Calculated properties

Crystal & Symmetry & Theory & Remark & Result \\
\hline
CON6 & Pnma & r2SCAN+rVV10 shifted to the HSE06 gap & - & index of refraction for a-polarized light (589 nm) 1.97; b-axis refractive index at 589 nm 1.41; index of refraction along c at a wavelength of 589 nm 2.18 \\
BaNi2Si & Pmmn, no. 59 & r²SCAN & metallic, and in good metals electrons carry most of the heat & electronic heat conductivity λe at 300 K by the Wiedemann–Franz–Lorenz law 40 W m-1 K-1; B/G ratio 2.85; longitudinal sound velocity 4.15 km s⁻¹; shear sound velocity 2.03 km s⁻¹; vm 2.28 km s⁻¹; T_Debye 251 K; minimal lattice thermal conductivity (k_min) 0.62 W m-1 K-1 \\
HgCd4Po5 & R3m, no. 160 & r2SCAN+rVV10 & - & number of electrons in occupied 5d states per Hg atom 10; occupied Hg 5d band centre relative to EF -6.90 eV; number of electrons in occupied 4d states per Cd atom 10; occupied Cd 4d band centre relative to EF -8.66 eV; number of electrons in occupied 6p states per Po atom 4.9; occupied Po 6p band centre relative to EF -2.10 eV \\
Mn4RhPd3 & Pmmm & r²SCAN & - & Mn–Rh nearest-neighbor distance 2.66 Å; Mn–Pd nearest-neighbor distance 2.69 Å \\